First-principles data

With r²SCAN, we obtain for HfSiC$_2$ (space group Cm) a theoretical energy gap of 1.20 eV.

With vdW-DF3-opt2, we obtain for LiCo$_2$P$_2$ (space group I4/mmm) (using the MgCo$_2$P$_2$ cell parameters) a theoretical energy gap of 0.00 eV.

Calculations on PdPt3 (space group I4/mmm) with r²SCAN yield a room-temperature resistivity of 14.3 uOhm cm.

Calculations on Sc$_2$CF$_2$ (space group R-3m) (+1.5% biaxial strain parallel to (0001)) with HSE06+D3 yield a lowest Γ-point phonon frequency excluding acoustic modes (imaginary reported as negative) of 172.8 cm-1.

With N12, we obtain for NaRhSSe (space group R3m) an E$_{form}$ of -0.62 eV atom⁻¹.

With vdW-DF3-opt1, we obtain for Bi$_2$InSbTe$_6$ (space group Cm) (remark: doubtful: the gap is so narrow that the bands may be inverted) a hole eff. mass (directional harmonic avg.) of 0.339 m₀.

With GFN1-xTB (tight binding), we obtain for GeSiC (space group Imm2) a lowest Γ-point phonon frequency excluding acoustic modes (imaginary reported as negative) of 94.65 cm-1.

With DD-PBE0+SOC, we obtain for AlGa$_3$TiO$_8$ (space group Cm) (P = 5 GPa) a theoretical minimum vertical band gap of 5.212 eV.